Calculated properties

1. ordered W0.5Mo0.5O3, two-dimensional (2D) nanosheet, uniaxially strained by +1.5% along a shortest lattice vector: PBEsol+U conduction-band effective mass 0.32 m0
2. trigonal ordered Sn0.5Si0.5C (space group P3m1): DFT-PBEsol conduction-band effective mass 0.32 m0
3. trigonal Hf2 S4 Se2 Zr1 (space group P3m1), (0001) biaxial strain, ε = +0.5%: r2SCAN+rVV10 conduction-band effective mass 0.58 m0
4. rhombohedral Lu1 O3 Y1 (space group R32), (11-20)-plane biaxial strain: +2%, cell clamped out of plane: DFT-PBE conduction-band effective mass 0.41 m0
5. InBN2 (space group P3m1): DFT-PBE conduction-band effective mass 0.17 m0
6. sinoite (Si2N2O), under uniaxial strain of +1.2% in the [100] direction: DFT-PBE conduction-band effective mass 0.47 m0
7. Pb4Zr2Sb2O13 (space group Imm2): DFT-r2SCAN conduction-band effective mass 0.37 m0
8. monoclinic Mg1 O2 Sn1 (space group P21/m): PBE+D3(BJ) conduction-band effective mass 0.66 m0
9. Y2AlBN4 (space group Cm), at 2.5 GPa: DFT-PBE conduction-band effective mass 0.38 m0
10. Li4ZrTiSi2O10 (space group P4mm), +2.4% biaxial strain in the (001) plane: RPBE conduction-band effective mass 2.20 m0
11. Mg2CdZn3O6 (space group P3m1): DFT-PBE conduction-band effective mass 0.22 m0
12. tetragonal ordered Cd0.5Zn0.5Te (space group P-4m2), under uniaxial strain of -1.6% in the [001] direction: DFT-PBEsol conduction-band effective mass 0.07 m0
13. rhombohedral Ga1 In1 O4 Zn1 (space group R3m): PBE+U conduction-band effective mass 0.20 m0; vs experiment: Ga1 In1 O4 Zn1 (amorphous): electron mass = 0.34 m_e
14. orthorhombic S1 Se2 Zn3 (space group Cmc21), (100) biaxial strain, ε = -3%: GLLB-SC conduction-band effective mass 0.15 m0
15. trigonal ordered Cd0.5Zn0.5S (space group P3m1), (0001) biaxial strain, ε = +3%: DFT-PBEsol conduction-band effective mass 0.14 m0
16. GaAl2Sb3 (space group I-4m2), -0.5% uniaxial strain along [001]: DFT-PBEsol conduction-band effective mass 0.07 m0
17. Sn4S5Se3 (space group Pm), Pm order with 50% unlike pairs: PBE+D3(BJ) (remark: doubtful) conduction-band effective mass 0.32 m0
18. monoclinic Al1 As3 In2 (space group Pm), under uniaxial strain of +1.2% in the [100] direction: DFT-r2SCAN conduction-band effective mass 0.05 m0
19. trigonal ordered MoS0.5Te1.5 (space group P3m1), (0001) biaxial strain, ε = -2%: DFT (LDA) conduction-band effective mass 0.50 m0
20. orthorhombic O6 Pb2 Ti1 Zr1 (space group Pmm2): PW91 (remark: doubtful) conduction-band effective mass 1.14 m0
21. trigonal ordered GaTe0.25Se0.75 (space group P3m1): GLLB-SC conduction-band effective mass 0.11 m0
22. tetragonal O2 Ti1 (space group P42/nmc), at the lattice parameters of HfO2: LDA+U conduction-band effective mass 0.82 m0; vs experiment: unstrained O2 Ti1 (anatase, I41/amd): electron mass = 1 m_e (smallest effective mass, slightly oxygen-deficient)
23. rhombohedral Ge4 N8 Si1 Sn1 (space group R3m): DFT-PBEsol conduction-band effective mass 0.21 m0
24. rhombohedral Ga1 In2 N5 Sc2 (space group R3m), (0001) biaxial strain, ε = -0.75%: BLYP conduction-band effective mass 0.17 m0